crystal, symmetry, system, theory, remark, result
Na2BaSiSe4, I-42m, -, r2SCAN, -, average volume per atom 28.1 Å³/atom
HfNbGaC, Pm, -, LDA, -, density of states N(E) averaged over approximately EF ± 0.2 eV 0.400 states/eV per atom
orthorhombic Ni3Se4Tl2, Fmmm, -, optB88-vdW, -, calculated energy gap 0.00 eV
Sr2Cr3O5, Cmmm, -, LDA, doubtful: it includes the strain energy of another functional's geometry, formation energy from the elements -2.21 eV per atom
cubic CuDyPb, F-43m, -, BEEF-vdW, -, net spin moment 1.59 μB/atom
PdSnF6, R-3m, on the lattice of PdPbF6, PET-MAD-S 1.6 (machine-learned potential), -, second-order elastic constant C11 15.87 GPa; second-order elastic constant C12 69.35 GPa; second-order elastic constant C13 45.60 GPa; second-order elastic constant C33 127.6 GPa; second-order elastic constant C44 16.58 GPa
orthorhombic MgNOY, Pca21, -, HSE06, -, calculated min. direct gap 1.855 eV
monoclinic Ba2O9PbZr3, C2, -, HSE06+BSE, -, refractive index n at 589 nm with electron-hole interaction 2.335